DFT (LDA) run on holmium-doped ZrO2 in the polar Pca2_1 phase, Ho on 12.5% of cation sites with compensating V_O on 3.12% of O sites, fully relaxed, one Zr28Ho4O62 special quasirandom structure (SQS), single-domain, x_1 along the long axis and x_3 along P, with P referenced to fluorite (remark: not checked against measurements; a more distorted form of the stress-free polar phase is lower) finished: elastic constant C11 = 343 GPa, elastic constant C22 = 374 GPa, elastic constant C33 = 383 GPa, elastic constant C23 = 142 GPa, elastic constant C13 = 135 GPa, elastic constant C12 = 159 GPa
ωB97X-D3(BJ) run on pre-reactive complex for gas-phase ligand exchange between RhCl3 and SiH2I2 to form RhCl2I and SiH2ClI, singlet spin state finished: Rh-Cl distance (bond that the reaction breaks) = 2.22 Å, Rh-Cl Mayer bond order (bond that the reaction breaks) = 1.00, Si-I distance (bond that the reaction breaks) = 2.43 Å, Si-I Mayer bond order (bond that the reaction breaks) = 1.07, Rh-I distance (bond that the reaction forms) = 2.71 Å, Rh-I Mayer bond order (bond that the reaction forms) = 0.49
harmonic transition-state theory on r2SCAN+rVV10//rev-vdW-DF2 run on reaction HfCpCl3* + SiCl3* → HfCpCl2* + SiCl4* on Si-terminated HfSi(210) (axes b < c < a) (remark: the same calculation in rev-vdW-DF2 missed its lab check on barriers) finished: log10 of the forward rate constant in s⁻¹ (200 °C, per site at unit coverages) = -5.1, log10 of the forward rate constant in s⁻¹ (300 °C, per site at unit coverages) = -1.7, log10 of the forward rate constant in s⁻¹ (400 °C, per site at unit coverages) = 0.7
PBEsol ΔSCF on r2SCAN+rVV10 geometries run on adsorbate-free Cu(111), F atom (bonded to S; F-S 1.69 Å; one of 2 alike) of intact adsorbed SF4, areal coverage of 1.14 per square nanometer (remark: its lab check passed, but had no case like this) finished: core-level F 1s binding energy (from the Fermi level, calibrated to one measured line) = 684.94 eV
r2SCAN+rVV10 run on Si27C18O45H54 model of porous organosilicate glass (SiCOH) with two methyls for every three silicon atoms, one NO molecule, saddle point at a single cell's diffusion bottleneck, whose center is 2.6 Å from the closest atom of the guest-free glass, closest contact d(N–H) = 2.72 Å (remark: the glass is a bond-switching model; the search can miss sites where the gas takes an electron or reacts; the top is approximate, as no saddle converged) finished: harmonic wavenumber of the guest with the glass held still (highest mode) = 1990 cm-1, harmonic wavenumber of the guest with the glass held still (2nd highest mode) = 60 cm-1, harmonic wavenumber of the guest with the glass held still (3rd highest mode) = 50 cm-1
HSE06 on r2SCAN geometries run on SiO2 in P3121, cleavage on the (10-10) plane, α-quartz structure, a corrugated cut whose sides interlock by 1.15 Å, with O outermost on both sides (remark: not checked against measurements; the slab may have begun to change phase, so it may depend on the thickness; may depend on the slab's thickness) finished: relaxed work of separation (both faces together, in the 1×1 cell) = 3.15 J/m²
DFT-HSE06 run on anatase (O2Ti), vacancy on the Ti sublattice (V_{Ti}), N↑ − N↓ equivalent to 0 μB at q = -2 and 1 μB at q = -3, higher-lying local minimum at q = -2 (remark: one charge is never the lowest (negative U); a lower electronic state was found; from an extrapolated curve; such values missed their lab check) finished: relaxation energy (charge -3, from the geometry of charge -2) = 4.28 eV
harmonic transition-state theory on r2SCAN+rVV10//rev-vdW-DF2 run on reaction Ru(chd)(CO)3* → Ru(CO)3* + chd* on Ru(10-15) precovered with 11.8 H per nm², 1.69 nm² cell, chd: 1,3-cyclohexadiene (remark: the same calculation in rev-vdW-DF2 missed its lab check on clean surfaces' barriers; DFT didn't follow the whole path; may be too fast, as any rise to the separated fragments isn't counted) finished: log10 of the reaction probability per collision from the gas (300 °C, if the layer doesn't block it) = 0.0
HSE06-D3(BJ)//r2SCAN+rVV10 run on Ge(111) capped by a monolayer of Br, one on each topmost Ge, etch step (*Ge)2GeBr2 + H2O(g) → (*Ge)GeBr2(OH) + *GeH (H2O breaking the Ge-Ge back bond; once the site has reacted with 1 Br2), 1.25 nm² slab cell (remark: not checked against measurements; an adsorbed atom starts beneath the surface; includes the strain of a crowded layer; its electronic state is in doubt; other bonds change too) finished: reaction energy (from the separated reactants to the product) = -2.02 eV
r2SCAN+rVV10 run on an NbOI2-type monolayer of TaOClBr (Cl above, Br below), relaxed from a polar start (remark: it has no polar well) finished: lattice constant along the metal-oxygen chain axis = 3.835 Å, lattice constant along the halogen-bridged axis = 6.783 Å, metal dimerization (long minus short metal-metal distance across the halogen bridges) = 0.937 Å
DFT-r2SCAN run on sapphire (Al2O3), Bi-on-Al substitution, net spin 0 μB at charge 0 and 1 μB at charge -1 (remark: this method missed its lab check) finished: transition level above valence band (0/-1) = 6.29 eV, transition level below conduction band (0/-1) = 0.86 eV
DFT-r2SCAN run on substitutional P on the C site with added H near the SiO2/4H-SiC{0001} interface, d = 3.8 Å into 4H-SiC, interface 1: SiO2/Si-face 4H-SiC(0001) (remark: one site in one model; the passivant doesn't stay bonded at the defect; the same calculation in HSE06 missed its lab check) finished: transition level above valence band of 4H-SiC (+2/0) = 0.97 eV
r2SCAN ΔSCF run on non-crystalline Ga-Zn oxide of metal composition Ga:Zn = 1:2, Zn atom (with a share of the trapped electrons; neighbours O at 1.97, 2.05 and 2.22 Å; nearest metal Zn at 2.34 Å; 2.39 Å from the defect) at interstitial H (charge -1; as a hydroxyl; nearest metals Zn at 2.2 Å, Zn at 2.4 Å, Zn at 2.4 Å, Zn at 2.4 Å and Zn at 2.7 Å) (remark: not checked against measurements; a learned potential made the glass; metals trap two of the electrons, and in HSE06 such forms are almost never as stable as charge +1; includes a lasting rearrangement of the glass; without the cell's charged background, about 0.2 eV higher per unit of positive charge) finished: core-level Zn 2p binding-energy shift (relative to its element's mean in the defect-free film) = -0.40 eV
HSE06 + transition-state theory with r2SCAN prefactors run on hydrogen interstitial in low-density a-InGaZnO4 with a density of 5.24 g cm⁻³, sample-averaged value (remark: a learned potential made the glass; the activation energy is too high, to judge by measurements) finished: log10 of the defect's diffusivity in cm²/s (charge +1, at 100 °C) = -17.5, log10 of the defect's diffusivity in cm²/s (charge +1, at 200 °C) = -14.3, log10 of the defect's diffusivity in cm²/s (charge +1, at 300 °C) = -12.1, log10 of the defect's diffusivity in cm²/s (charge +1, at 400 °C) = -10.7
harmonic transition-state theory on rev-vdW-DF2 run on reaction MoI* → Mo* + I* on Mo/Si-terminated tetragonal MoSi2(110) (remark: this method missed its lab check on barriers) finished: log10 of the forward rate constant in s⁻¹ (200 °C) = 5.2, log10 of the forward rate constant in s⁻¹ (300 °C) = 6.5, log10 of the forward rate constant in s⁻¹ (400 °C) = 7.4, log10 of the backward rate constant in s⁻¹ (300 °C, per site at unit coverages) = 11.5
DFT-r2SCAN run on non-crystalline In-Zn oxide of metal composition In:Zn = 1:2, Zn atom (bonded to 4 O; 3.79 Å from the defect) at interstitial H (charge -1; as H on metal; nearest metals Zn at 1.8 Å, In at 2.0 Å, Zn at 2.8 Å, Zn at 3.0 Å and In at 3.0 Å) (remark: such values missed their lab check; a learned potential made the glass; usually not the lowest form at this charge) finished: quadrupole coupling C_Q of ⁶⁷Zn = -12.6 MHz, field-gradient asymmetry η = 0.88
r2SCAN on HSE06 geometries run on monoclinic HfO2, Lu at the Hf position next to In at the Hf position (Lu_{Hf}–In_{Hf}), spin-1/2 center with charge -1 and roughly C1 symmetry (remark: this charge is never the stable one) finished: net spin on all the Hf atoms = -0.03 electrons, net spin on all the In atoms = 0.00 electrons, net spin on all the Lu atoms = 0.01 electrons, net spin on all the O atoms = 1.02 electrons
ωB97X-D3(BJ) run on product-side complex on the gas-phase silylation pathway from ZrF4 + SiHCl3 to Zr(SiCl3)F3 + HF, singlet spin state finished: Zr-F distance (bond that the reaction breaks) = 2.33 Å, Zr-F Mayer bond order (bond that the reaction breaks) = 0.25, H-Si distance (bond that the reaction breaks) = 2.70 Å, H-Si Mayer bond order (bond that the reaction breaks) = 0.00, Zr-Si distance (bond that the reaction forms) = 2.76 Å, Zr-Si Mayer bond order (bond that the reaction forms) = 0.78
RPBE run on a single Pd adatom on bare RuAl(110) (remark: the same calculation in r2SCAN+rVV10 missed its lab check on metal adatoms) finished: adsorption energy from the free atom (negative if bound) = -3.261 eV
DFT-PBEsol run on hydroxylated h-La2O3(0001) (10.0 OH nm⁻²), band of the bend of OH bonded to Hf and two La (the highest in wavenumber of 3 such; one mode per cell) at the reacting site after the step O-H* + HfCl4 → O-HfCl3* + HCl, 1.2 nm² per periodic cell (remark: not checked against measurements; one of several forms of this termination; the product may have lower forms; rough, from few k-points) finished: infrared intensity (per cell, summed over both in-plane directions) = 280 km/mol
PBEsol on rescaled r2SCAN geometries run on tetragonal RuO2 (ruthenium oxide) in No. 136, He in an interstitial position (He_{i}), preferred site, He with 6 O and 2 Ru as neighbors, referenced to gas-phase He (remark: not checked against measurements; run without spin, though r2SCAN would give the crystal moments) finished: solution energy (without zero-point energy) = 2.09 eV, solution energy (with zero-point energy from r2SCAN) = 2.20 eV
RPBE on r2SCAN+rVV10 geometries run on hexagonal wurtzite Al0.67Sc0.33N(0001) slab between the Ti-terminated (111) surfaces of two TiN electrodes shorted together, 8 cation planes thick, ordered alloy with zigzag chains of the rarer cation, rock-salt TiN strained to fit the film, abrupt single-domain model, with Hf in place of all the outermost cations at its top interface, at the bottom electrode (remark: the same calculation in r2SCAN+rVV10 missed its lab check; the electrode is strained by up to 5.6%; includes any change in the interface's bonding) finished: change in the electron barrier on polarization switching (pointing away from the electrode minus toward it) = -1.23 eV
DFT-r2SCAN run on 4H-CSi in No. 186, N in an interstitial position (N_{i}), polytype 4H, total charge Q = -1 finished: distance from N to Si (the 3rd nearest Si) = 1.99 Å, stretching force constant between N and Si (the 3rd nearest Si) = 0.5 eV/Å², distance from N to C (the 2nd nearest C) = 2.36 Å, stretching force constant between N and C (the 2nd nearest C) = 7.5 eV/Å², distance from N to Si (the 4th nearest Si) = 2.47 Å, stretching force constant between N and Si (the 4th nearest Si) = 1.9 eV/Å²
binary-encounter-Bethe (BEB) theory on G0W0 levels//ωB97X-D3(BJ) run on gaseous Cu(acac), name: (acetylacetonato)copper (remark: not checked against measurements) finished: total electron-impact ionization cross section at 10 eV = 0.378 Å², total electron-impact ionization cross section at 12 eV = 1.12 Å², total electron-impact ionization cross section at 15 eV = 2.75 Å², total electron-impact ionization cross section at 20 eV = 6.64 Å², total electron-impact ionization cross section at 30 eV = 12.5 Å², total electron-impact ionization cross section at 50 eV = 17.9 Å²
harmonic transition-state theory on rev-vdW-DF2 run on the reaction Si3H8* → SiH3SiH2* + SiH3* on Ni/Si-terminated NiSi(111) precovered with 2.6 PF3 per nm², 1.16 nm² cell (remark: this method missed its lab check on clean surfaces' barriers; an adsorbed state may be short-lived; the layer rearranges into a higher form than its reference, and a lower one may exist; a lower path, on which other bonds change too, may exist) finished: log10 of the forward rate constant in s⁻¹ (200 °C) = 1.2, log10 of the forward rate constant in s⁻¹ (300 °C) = 3.0, log10 of the forward rate constant in s⁻¹ (400 °C) = 4.2
DFT-r2SCAN run on β-Si3N4(0001), bare and reconstructed, one impact of a neutral 25 eV H atom, incident along the normal, aimed at a point 0.1 Å from the highest Si atom, on a line that passes 0.10 Å from Si 0.6 Å below the top and 1.66 Å from N at the top, slab at 0 K, at the moment of the greatest force on the projectile (remark: not checked against measurements; the pseudopotentials make the closest collision's repulsion too low; one trajectory, not a mean) finished: potential energy (relative to the slab at rest and the projectile far away) = 23.92 eV
PBEsol ΔSCF on r2SCAN+rVV10 geometries run on bare Ir(111), I atom (bonded to Ti, and to 2 Ir of the surface; one of 2 alike) of intact adsorbed TiI4, coverage 0.98 per nm² (remark: its lab check passed, but had no case like this; partly dissociated, with a bond stretched by over 18%; at best metastable, as a reacted form is lower) finished: core-level I 3d5/2 binding energy (from the Fermi level, calibrated to one measured line) = 619.74 eV
DFT-HSE06 run on rhombohedral Pb2ZrTiO6 (lead zirconium titanium oxide) in No. 160, Pt in an interstitial position (Pt_{i}), each chemical potential set to the energy per atom of the pure element (remark: a lower state may be missing; a hybrid suits this metal reservoir poorly; not checked against measurements) finished: formation energy with Fermi level in mid gap = 2.42 eV, most stable charge with Fermi level in mid gap = 2 e, formation energy with Fermi level at valence band top (charge +4) = -3.74 eV, formation energy with Fermi level at valence band top (charge +3) = -2.63 eV, formation energy with Fermi level at valence band top (charge +2) = -1.49 eV
PBEsol + Landauer transport run on Cu substituting for Al at the Σ5 (310)[001] symmetric tilt grain boundary in θ-CuAl2, 2.2 solute atoms/nm² (remark: the same calculation in r2SCAN missed its lab check on pure metals' clean boundaries; may include another fault beside the boundary; may not be converged) finished: specific resistance added to the clean boundary's = 0.065 fΩ m², specific resistance = 0.512 fΩ m², mean electron reflection probability = 32.8 %, Landauer conductance per area = 0.6415 ×10¹⁵ S/m²
ωB97X-D3(BJ) run on gas-phase oxidative insertion of Ir(Me-amd)(CO)2 into CH4 to form IrH(Me-amd)(CH3)(CO)2, Me-amd: N,N'-dimethylacetamidinate finished: C-H distance (broken bond, in the product) = 2.57 Å, C-H Mayer bond order (broken bond, in the product) = 0.04, Ir-C distance (new bond in the product) = 2.12 Å, Ir-C Mayer bond order (new bond in the product) = 0.87, Ir-H distance (new bond in the product) = 1.59 Å, Ir-H Mayer bond order (new bond in the product) = 0.88
PW6B95-D3(BJ)//ωB97X-D3(BJ) run on gas-phase reaction HfHI3 + H2 → HfH2I2 + HI (remark: the same calculation in ωB97M-V missed its lab check on transition metals' reaction enthalpies) finished: reaction enthalpy at 298 K = 191.1 kJ/mol
harmonic transition-state theory on rev-vdW-DF2 run on the reaction Al(EtCp)I* → Al(EtCp)* + I* on Al/Co-terminated CoAl(110) (remark: this method missed its lab check on barriers; an adsorbate's ring lies on the surface, and has nearly left its metal; an earlier saddle may be higher) finished: log10 of the forward rate constant in s⁻¹ (200 °C) = 7.0, log10 of the forward rate constant in s⁻¹ (300 °C) = 7.9, log10 of the forward rate constant in s⁻¹ (400 °C) = 8.5